First-principles data

Q: What does LAK on r²SCAN geometries give for a Ga atom (bonded to 4 O at 1.84 to 1.88 Å) in InGaZnO$_4$ (amorphous) (defect-free, melt-quenched sample 6) (remark: such values missed their lab check; a learned potential made the glass)?
A: The quadrupole coupling C_Q of ⁷¹Ga is 16.5 MHz.